First-principles data

Compound; Symmetry; Theory; Result
orthorhombic magnesium orthovanadate; Cmce, No. 64; r2SCAN; "hole mass (along c) 3.2 m_e; hole mass (along a) 3.9 m_e; hole mass (along b) 8.0 m_e"
Na2LiUSe4; Fmmm; r2SCAN; "hole mass (along b) 1.4 m_e; hole mass (along c) 1.6 m_e; hole mass (along a) 2.4 m_e"
InAlS2; C2/m; r2SCAN+rVV10; "hole mass (at 2° from the normal to the ab plane) 0.51 m_e; hole mass (at 2° from a) 1.1 m_e; hole mass (along b) 4.8 m_e"
Y4N2Te3; P21/c; r2SCAN+rVV10; "hole mass (along b) 0.21 m_e; hole mass (at 9° from the normal to the ab plane) 1.4 m_e; hole mass (at 9° from a) 3.5 m_e"
C22H10Cl4N2; P-1; r2SCAN+rVV10; "hole mass (at 21° from a) 2.2 m_e; hole mass (at 13° from [11−1]) 3.2 m_e"
monoclinic CeHCl₅; C2/c, No. 15; r2SCAN+rVV10; "hole mass (at 12° from a) 2.9 m_e; hole mass (along b) 10 m_e; hole mass (at 12° from the normal to the ab plane) 17 m_e"
NaLi2GaSb2; Pmc21; r2SCAN; "hole mass (along a) 0.16 m_e; hole mass (along c) 2.3 m_e; hole mass (along b) 2.4 m_e"
monoclinic IrCoSb₆; C2/m, No. 12; r2SCAN; "hole mass (along a) 0.061 m_e; hole mass (along b) 0.081 m_e; hole mass (normal to the ab plane) 0.11 m_e"
NaBa4CuO4(CO3)2; I-42m; r2SCAN; hole mass (in the ab plane) 1.5 m_e
monoclinic VSr₂F₇; P2₁/c, No. 14; r2SCAN+U; hole mass (at 19° from a) 23 m_e
rhombohedral Mn₃CdCl₈; R3̄m, No. 166; r2SCAN+U+rVV10; hole mass (in the ab plane) 2.5 m_e
orthorhombic TiSrRbF₆; Imma, No. 74; r2SCAN+U; hole mass (along a) 31 m_e
Fe2SbCl8; C2/m; r2SCAN+U+rVV10; "hole mass (at 2° from c) 1.4 m_e; hole mass (at 2° from the normal to the bc plane) 16 m_e; hole mass (along b) 41 m_e"
orthorhombic GaHgNa₂F₈; Cmmm, No. 65; r2SCAN; "hole mass (along a) 6.8 m_e; hole mass (along c) 20 m_e"
tetragonal Tl₂RbCsBr₈; I4̄, No. 82; r2SCAN+rVV10; "hole mass (in the ab plane) 3.5 m_e; hole mass (along c) 50 m_e"
trigonal Sn₂SrCs₃Br₉; P3̄m1, No. 164; r2SCAN+rVV10; "hole mass (in the ab plane) 0.47 m_e; hole mass (along c) 0.42 m_e"